Computed values

Compound, Case, Functional, Remark, 0 K thermochemical threshold energy [eV]
dissociative electron capture by gaseous SrCl₂ to give SrCl + Cl⁻, -, B2GP-PLYP-D3(BJ)//ωB97X-D3(BJ), not checked against measurements, 1.26
gas-phase dissociative ionization e⁻ + MeCN → CH2CN⁺ + H + 2 e⁻, parent molecule: acetonitrile, PBE0-D3(BJ)//ωB97X-D3(BJ), -, 14.29
dissociative electron attachment to gas-phase CoCl(OH) producing CoCl⁻ and OH, -, ωB97M-V//ωB97X-D3(BJ), not checked against measurements, 2.68
gas-phase dissociative electron attachment e⁻ + ZnCl(hmds) → ZnCl + hmds⁻, hmds: bis(trimethylsilyl)amido, PBE0-D3(BJ)//ωB97X-D3(BJ), not checked against measurements, 1.35
gas-phase dissociative ionization e⁻ + TiCp2Cl → TiCp2⁺ + Cl + 2 e⁻, -, B2GP-PLYP-D3(BJ)//ωB97X-D3(BJ), not checked against measurements, 10.09
electron-induced dipolar dissociation of gaseous MoSF₃ into F⁻ and MoSF₂⁺, -, B2GP-PLYP-D3(BJ)//ωB97X-D3(BJ), not checked against measurements; spin-contaminated, 10.38
the gas-phase dissociative ionization e⁻ + FeCp(OH) → FeCp⁺ + OH + 2 e⁻, -, ωB97M-V//ωB97X-D3(BJ), not checked against measurements, 11.12
gas-phase dissociative ionization e⁻ + Ru(allyl)2(cod) → Ru(allyl)2 + cod⁺ + 2 e⁻, "cod: 1,5-cyclooctadiene", ωB97M-V//ωB97X-D3(BJ), not checked against measurements; a ground state's spin is unsure, 10.87